Simulation summary

| Compound | Symmetry | System | Theory | Remark | Result | observed |
|---|---|---|---|---|---|---|
| platinum(II) sulfide | R3m | - | r2SCAN | - | density 11.11 g/cm³; mean distance to the nearest neighbour 2.345 Å; lattice constant a 10.17 Å; lattice constant c 3.411 Å; mean distance from the S site to its 5 nearest neighbours 2.466 Å | PtS (cooperite, tetragonal, P42/mmc): density 10.04 g/cm³ |
| osmium disilicide | Fm-3m | - | HSE06 | - | volume 15.1 Å³/atom | - |
| CaPdF6 | Fm-3m | under biaxial strain of +1% in the (111) plane | r2SCAN | - | lattice constant a 8.296 Å; density 3.031 g/cm³; mean distance to the nearest neighbour 1.949 Å; shortest distance from F to its first shell of neighbours 1.907 Å; longest distance from F to its first shell of neighbours 1.907 Å; strain normal to the (111) plane -1.555 % | unstrained CaPdF6 (LiSbF6 type, R-3): density 3.8 g/cm³ (direct density measurement) |
| CsVOBr3Cl | P1 | - | r2SCAN+rVV10 | doubtful: two programs disagree under rVV10 | lattice constant a 4.904 Å; lattice constant c 7.446 Å | - |
| HgGa4P4Te | R3m | with the lattice vectors of HgGa4P4Se | HSE06 | - | theoretical band gap 0.50 eV | - |
| BeZn3S4 | P-43m | - | r2SCAN | - | formation energy -1.03 eV/atom | - |
| MgZn5SSe5 | Pm | - | PBEsol | - | hole mass (harmonic mean over directions) 0.274 m_e; shear modulus (Hill average) 26.17 GPa; Young's modulus (Hill average) 69.03 GPa; Poisson's ratio (Hill average) 0.319; longitudinal speed of sound in a polycrystal 4.523 km/s | - |
| Mg5Au3 | Cmmm | - | HISS | - | volume 18.5 Å³/atom | - |
| Zr2GaSb3 | P-4m2 | - | HSE06 | - | lowest optical phonon at the zone centre (negative if imaginary) 86.85 cm⁻¹ | - |
| La2TaNb3Ir4 | C222 | - | PBEsol | - | lowest optical phonon at the zone centre (negative if imaginary) 73.11 cm⁻¹ | - |
| β-molybdenum digermanide | - | +3% shear, axes [001] and [100] | LDA+SOC | - | theoretical band gap 0.00 eV | unstrained MoGe2 (phase not stated): band gap 0 eV (metallic, no gap) |
| ScSbSe | P4/nmm | - | HSE06 | - | theoretical band gap 0.00 eV | - |